{"compound": "Al2Ca4GaO10Sc", "space_group": "No. 14", "method": "DFT-HSE06", "V/N [A^3/atom]": 12.3}
{"compound": "TlBa2F7", "space_group": "R-3", "method": "SCAN", "V/N [A^3/atom]": 16.8}